Q: What does ωB97M-V//ωB97X-D3(BJ) give for GeCl$_2$(C$_2$H$_4$)⁻(g) → GeCl(C$_2$H$_4$)⁻(g) + Cl(g) (remark: not checked against measurements)?
A: The ΔE of dissociation at 0 K is 3.08 eV.

Q: What does ωB97M-V//ωB97X-D3(BJ) give for the gas-phase dissociation Ru(chd)(CO)⁺ → Ru(CO) + chd⁺ (chd: 1,3-cyclohexadiene) (remark: not checked against measurements)?
A: The ΔE of dissociation at 0 K is 3.81 eV.

Q: What does ωB97M-V//ωB97X-D3(BJ) give for the gas-phase dissociation GeEtCl2⁺ → GeEtCl⁺ + Cl (remark: not checked against measurements)?
A: The ΔE of dissociation at 0 K is 3.59 eV.

Task: estimate the ωB97M-V//ωB97X-D3(BJ) result for SF$_4$⁺ → F⁺ + SF$_3$ in the gas phase (remark: not checked against measurements).
Answer: ΔE of dissociation at 0 K 9.76 eV